DFT results

We ran r2SCAN+rVV10 with HSE06 band edges on a film of Tl (0001) on TiO₂ (101) (anatase structure) and found that its Φ_Bn is 0.186 eV.
When single-layer α-In₂Se₃ (octahedral In down) on a Bi (01-12) electrode is calculated with r2SCAN+rVV10 with HSE06 band edges (remark: this method failed a lab check: a barrier's change between two contacts, against spectra), the Φ_Bn is -0.424 eV and the Φ_Bp is 1.96 eV.
When Pmc2₁ InGaN₂ (110) [wurtzite (10-10)] contacted by Pnma NiGe (011) is calculated with r2SCAN+rVV10 with HSE06 band edges (remark: this method failed a lab check: a barrier's change between two metals on one substrate), the Φ_Bn is -0.132 eV and the Φ_Bp is 1.73 eV.
We ran r2SCAN+rVV10 with HSE06 band edges on C2/m NbTe2(20-1) on Pnma Ca2Ge(001) (remark: this method failed a lab check: a barrier's change between two metals on one substrate) and found that its Φ_Bn is 0.762 eV and its Φ_Bp is -0.0675 eV.